Computed values

| Formula | Space group | Case | observed | Functional | Remark | Result |
|---|---|---|---|---|---|---|
| intermetallic IrCoAl2 | - | (110)-cut slab, about 10 Å thick, with Si for the outermost Al | - | r2SCAN | - | work function Φ 5.16 eV |
| ordered Y2Si2.5Ge0.5 | C2/m, #12 | - | - | r2SCAN | - | volume per atom 20.3 Å^3/atom |
| wurtzite magnesium telluride | P6_3mc, #186 | - | band gap = 3.49 eV (β, wurtzite, direct) | MN15-L | - | theoretical largest energy gap near the Fermi level 3.139 eV; theoretical energy gap between occupied and unoccupied states 3.139 eV |
| strontium lead hydride SrPbH6 | R-3, #148 | - | - | MS2 | doubtful: so small a gap may close between the k-points | median of the energy distribution of optical transitions 5.025 eV |